Calculated properties

Within scalar-relativistic r²SCAN, an isolated pair of neutral Ca and Sb atoms (lowest electronic state found) is found to have an energy difference ΔE between the second-lowest and lowest electronic configurations found at a separation of 0.9 Å of 0.81 eV, an energy difference ΔE between the second-lowest and lowest electronic configurations found at a separation of 1 Å of 0.23 eV, an energy difference ΔE between the second-lowest and lowest electronic configurations found at a separation of 1.2 Å of 0.89 eV, an energy difference ΔE between the second-lowest and lowest electronic configurations found at a separation of 1.3 Å of 0.05 eV, an energy difference ΔE between the second-lowest and lowest electronic configurations found at a separation of 1.4 Å of 0.72 eV and an energy difference ΔE between the second-lowest and lowest electronic configurations found at a separation of 2.2 Å of 0.35 eV.
an isolated neutral C–Xe atom pair (energies in the center-of-mass system, collision at zero impact parameter, lowest state found) was studied in scalar-relativistic Hartree-Fock (remark: not checked against measurements), where its turning-point distance for a collision energy of 1 eV equals 2.206 Å, its turning-point distance for a collision energy of 3 eV equals 1.825 Å, its turning-point distance for a collision energy of 10 eV equals 1.488 Å, its turning-point distance for a collision energy of 30 eV equals 1.221 Å, its turning-point distance for a collision energy of 100 eV equals 0.929 Å and its turning-point distance for a collision energy of 300 eV equals 0.667 Å.
Within transition-state theory on rev-vdW-DF2//r²SCAN+rVV10, the reaction Mo(cht)(CO)3 → Mo(cht)(CO)2* + CO (Mo(cht)(CO)3 = tricarbonyl(cycloheptatriene)molybdenum) at a full inhibitor layer of acetylacetone (enol) (bound by Hacac + NH2* → C5H7O2* + NH3; 3.4 per nm²) on a-Si3N4 with 4.3 NH2/nm² and 4.3 NH/nm² (supercell area 1.16 nm², p_gas = 10 Pa) (remark: not checked against measurements; from a constrained structure, not a true saddle; its edge-sharing tetrahedra may be unusually reactive; one patch of a glass that a learned potential made; the slab has a lower form; with estimated vibrations) is found to have a log10[k(250 °C)/s⁻¹] for the adsorbed precursor state reacting of -49.9.
Within DD-PBE0 on HSE06 geometries, Sn on Al's site in α-Al2O3 (R-3c) (charge 0, spin 1/2, about C3 symmetry, nucleus: O with 3 Al at 1.85 to 1.97 Å and 1 Sn at 2.21 Å, 2.21 Å from the atom with the most spin, mean of 3 alike) (remark: this charge is never the stable one) is found to have an isotropic ¹⁷O hyperfine constant A_iso of -31.1 MHz, a uniaxial hyperfine constant b of the oxygen-17 nucleus (A∥ = a + 2b) of -5.37 MHz, a ¹⁷O quadrupole coupling constant of 2.27 MHz and a Voronoi spin population of the atom of 0.033 electrons.
the reaction Ni(CH2CHCH2)Cp(g) + 2 SiH3Cl(g) → NiSi(s) + 8/5 CpH(g) + SiCl2(g) + 16/5 H2(g) was studied in CCSD(T) with measured sublimation enthalpies and rev-vdW-DF2's formation energy of the solid, where its enthalpy of reaction at 298 K equals 0.33 eV.
Within HSE06 on r²SCAN geometries, an O atom (bonded to 1 In, 1 Ga and 1 Zn at 1.80 to 2.14 Å) in amorphous indium gallium zinc oxide with an atomic ratio of In:Ga:Zn = 1:1:2 (melt-quench model no. 4, without defects) (remark: such values missed their lab check; a learned potential made the glass) is found to have a ¹⁷O quadrupolar coupling constant C_Q of 5.90 MHz.
Within PBEsol on rescaled r²SCAN geometries, a free-standing 1.1 nm thick (100) film of Mo (Im-3m) (7 atomic layers, with 10.1 N atoms/nm² adsorbed in an ordered layer on the top face, 300 K, current along [011]) (remark: not checked against measurements) is found to have a ballistic Landauer conductance per unit width at μ − EF = -0.2 eV of 11.1 G₀/nm, a ballistic Landauer conductance per unit width at μ − EF = -0.1 eV of 11.2 G₀/nm, a ballistic Landauer conductance per unit width at μ − EF = +0.1 eV of 12.8 G₀/nm and a ballistic Landauer conductance per unit width at μ − EF = +0.2 eV of 12.4 G₀/nm.
Within r²SCAN+rVV10, the reaction SiH2Cl2(g) → SiHCl2* + H* (dissociative adsorption) at the two atoms of one dimer (bare Si and bare Si) on clean Si(001)-(2×1) under −3.0% biaxial strain (surface supercell of 2.22 nm²) (remark: this method missed its lab check on barriers) is found to have a barrier height referenced to the adsorbed state of 0.25 eV, a transition-state energy relative to the separated reactants of -0.21 eV, an energy barrier of the reverse step of 2.12 eV and an overall barrier height, largest energy difference between any state and a later, higher one of 0.25 eV.
Within HSE06 on r²SCAN geometries, a Ga atom (neighbours O at 1.84, 1.89 and 1.89 Å; nearest metal Zn at 2.95 Å; 1.84 Å from the defect) with the most spin in its sphere at an O vacancy (charge +1; the missing O was bonded to 1 Ga and 2 Zn; nearest metals Ga at 1.8 Å, Zn at 2.1 Å, Zn at 2.1 Å, Zn at 3.2 Å and Zn at 3.5 Å) in a-InGaZnO4 (cooling rate 3 K/ps) (remark: not checked against measurements; a learned potential made the glass; this method's Ga and In couplings were 30 to 70% too small in two measured radicals; the isotropic part lacks core polarization; this form is never the stable one in HSE06) is found to have a ⁶⁹Ga isotropic hyperfine coupling constant of 2295 MHz, a principal value of A(⁶⁹Ga) with the smallest magnitude of 2218 MHz, an intermediate-magnitude principal value of the ⁶⁹Ga hyperfine tensor of 2218 MHz and a principal value of A(⁶⁹Ga) with the largest magnitude of 2450 MHz.
Within RPBE, Nb adatom on D0_22 Al3Nb(103) (Al-terminated) (most stable termination, unreconstructed) (remark: the same calculation in r2SCAN missed its lab check on pure metals' adatoms; its lowest form is Nb on Al's site plus Al adatom; a lower path may exist; uses lower magnetic states in which it wasn't relaxed; this ideal face wouldn't be stable in equilibrium) is found to have a migration energy barrier transverse to [010] of 1.91 eV, an activation energy for diffusion perpendicular to [010] (formation + migration), stoichiometric crystal at 300 °C of 3.04 eV, a saddle-point energy for migration across [010] relative to the path's lowest metastable state of 1.79 eV and a saddle-point energy Esp for jumps transverse to [010], measured from the unreconstructed defect of 1.61 eV.
V/InSe monolayer with one upper-face Se monovacancy (one V atom, no substrate) was studied in RPBE on r²SCAN+rVV10 geometries (remark: the same calculation in r2SCAN+rVV10 missed its lab check), where its binding energy at the most stable site, relative to the free atom (positive = bound) equals 3.48 eV, its penetration transition-state energy vs. free atom equals -1.89 eV, its ΔE at the most stable site, relative to an adatom on the defect-free sheet equals -2.21 eV and its relative energy of the pass-through transition state (zero: adatom on pristine sheet) equals -0.62 eV.
Within harmonic transition-state theory on RPBE//rev-vdW-DF2, CH3CH* -> CH2CH* + H* on γ-TiAl(110) with Al termination is found to have a log10(k1/s⁻¹), forward step, T = 200 °C of 1.2, a log10(k1/s⁻¹), forward step, T = 300 °C of 3.2, a log10(k1/s⁻¹), forward step, T = 400 °C of 4.6 and a log₁₀(k_−1/s⁻¹), reverse step, per site with θ = 1 for each reacting adsorbate, T = 300 °C of 4.0.
Within CCSD(T)//ωB97X-D3(BJ), dissociative electron capture by TaCl(OH) in the gas phase giving TaCl + OH⁻ (remark: not checked against measurements; includes a large, rough spin-orbit shift; a ground state's spin is unsure) is found to have a thermodynamic threshold (T = 0 K) of 3.78 eV.
The reaction Al(CH3)3(g) + H* → Al(CH3)2* + CH4(g) (exchange with a surface group; the two bonds swap partners) at a surface Si atom at a step's edge on H-covered 4H-SiC(000-1) with bilayer steps (2.62 nm² cell) was studied in transition-state theory on r²SCAN+rVV10 (remark: not checked against measurements), where its log10 of the rate in s⁻¹ per unoccupied site for gas-phase reactant at 1 Torr crossing the barrier at 1100 °C equals -3.9, its log10 of the rate in s⁻¹ per unoccupied site for gas-phase reactant at 1 Torr crossing the barrier at 1350 °C equals -3.2, its log10 of the rate in s⁻¹ per unoccupied site for gas-phase reactant at 1 Torr crossing the barrier at 1600 °C equals -2.6, its log₁₀ of the first-order rate constant for reaction from the adsorbed state, in s⁻¹, at 1100 °C equals 5.6, its log₁₀ of the first-order rate constant for reaction from the adsorbed state, in s⁻¹, at 1350 °C equals 6.6 and its log₁₀ of the first-order rate constant for reaction from the adsorbed state, in s⁻¹, at 1600 °C equals 7.4.
O at the Σ5 (310)[001] symmetric tilt grain boundary in fcc Ir (one solute atom per 0.94 nm²) was studied in RPBE (remark: the same calculation in r2SCAN missed its lab check), where its ΔE_seg for the most stable segregation site, bulk Ir substitutional reference (negative = attractive) equals -1.26 eV.
Within HSE06-D3(BJ)//r²SCAN+rVV10, the etch step (*O)3SiF + HF(g) → (*O)2SiF2 + *OH (HF breaking the Si-O back bond) on α-cristobalite SiO2(101) with 4.9 F per nm² (1.63 nm² cell) (remark: not checked against measurements) is found to have a binding energy of the reactant to the surface (negative if bound) of -0.16 eV, an energy of reaction (infinitely separated reactants to product) of 0.19 eV and a relative energy of the product at the best site found (separated reactants as zero) of -0.25 eV.